First-principles data

Calculations on BaPb2Sn2Te5 in C2/m, no. 12 (temperature: 300) with PET-OMAD, anharmonic (SCPH), static frequency at 300 K (on a structure that the potential relaxed and DFT didn't) yield a static frequency of the lowest optical mode at Γ at 300 K by SCPH in a learned potential of 24 cm⁻¹.
With PET-MAD, anharmonic (SCPH), static frequency at 300 K (on a structure that the potential relaxed and DFT didn't), we obtain for CsRbNa2(O2)2 in P-3m1, no. 164 (temperature: 300) a static frequency of the lowest optical mode at Γ at 300 K by SCPH in a learned potential of 51 cm⁻¹.